{"formula": "CaRuO4", "sg": "I41/a", "case": "+1% biaxial strain in the (001) plane", "xc": "MACE-MPA-0 (machine-learned potential)", "energy relative to the unstrained cell [meV/atom]": 0.984, "mean in-plane stress, positive in tension [GPa]": 1.139}
{"formula": "HfTiO₄ (hafnium titanate)", "sg": "I4₁/amd", "xc": "PBEsol", "shear modulus (Hill average) [GPa]": 51.93, "Young's modulus (Hill average) [GPa]": 143.9, "elastic constant C11 [GPa]": 347.7, "elastic constant C12 [GPa]": 127.0, "elastic constant C13 [GPa]": 139.5}